Computed values

According to r2SCAN meta-GGA, Mg3InH2 (P4mm) has a volume of 15.8 Å³/atom.
According to r2SCAN meta-GGA, the (01-12) facet of Ca2SnGeO6 (R3) has a surface energy per unit area of 1.04 J/m².
At the r2SCAN+U level, Be11CrO12 (P42/mmc) shows a total magnetic moment per atom of 0.00 μ_B/atom.
According to r2SCAN meta-GGA, C15 CaAl2 has a r2SCAN resistivity of a square wire of width 8 nm at 300 K of 27.1 μΩ cm and a density × phonon-limited electrical resistivity at 300 K of 24.9 μΩ cm g/cm³.
According to r2SCAN meta-GGA, Fe3CoSi4 (P1) has a G of 139 GPa and a tensile modulus of 347 GPa.
According to DFT (PBEsol), CaInSn (P63/mmc) has a volumetric mass density of 5.47 g/cc, a formation energy with respect to competing phases of 30 meV per atom and an electronic DOS g(EF) of 0.16 per eV per atom.
At the HSE06 hybrid DFT level, Li3Nb7O19 (P63) shows a theoretical bandgap of 4.08 eV.
At the phonons alone in r2SCAN, at 300 K level, Tb2BeAl2B7 (Amm2) shows an electron mean free path λ at 300 K (r2SCAN) of 18.1 nm.